DFT results

Q: What does HSE06 give for FeCu2SiSe4 (I-42m)?
A: The theoretical band gap is 2.06 eV.

Q: What does HSE06 give for GdBr2F (P63/mmc)?
A: The theoretical band gap is 4.70 eV.

Task: estimate the r²SCAN result for Au2AgCuPd4 (P4/mmm).
Answer: theoretical band gap 0.00 eV

Q: What does r2SCAN+rVV10 give for LiRb5Sb2 (P63/mmc)?
A: The theoretical band gap is 0.58 eV.

Q: What does HSE06 give for Li3ScNp2Se6 (C2/m)?
A: The theoretical band gap is 1.21 eV.

Task: estimate the r²SCAN result for Zr3CoGa3 (C2/m).
Answer: theoretical band gap 0.00 eV

Task: estimate the HSE06 result for Eu2O2Br (C2/m).
Answer: theoretical band gap 0.21 eV

Task: estimate the HSE06 result for Ti3Li4S8 (R-3m).
Answer: theoretical band gap 1.01 eV

Q: What does HSE06 give for Ra3Tl4O9 (R32)?
A: The theoretical band gap is 0.58 eV.

Task: estimate the HSE06 result for henmilite Ca2CuB2O12H12 (P-1).
Answer: theoretical band gap 4.13 eV

Q: What does HSE06 give for NaCdZn2F8 (I-4)?
A: The theoretical band gap is 0.12 eV.

Task: estimate the HSE06 result for Fr2RbGaF6 (Fm-3m).
Answer: theoretical band gap 8.04 eV

Q: What does HSE06 give for Pm6US12 (R-3) (remark: 4f levels left out)?
A: The theoretical band gap is 2.02 eV.

Task: estimate the HSE06 result for CrSrRbF6 (Imma).
Answer: theoretical band gap 4.83 eV

Q: What does r2SCAN+rVV10 give for MnRb2S3 (Cmce)?
A: The theoretical band gap is 0.19 eV.

Q: What does r²SCAN give for BiSn3Pd4Sr2 (P-4m2)?
A: The theoretical band gap is 0.00 eV.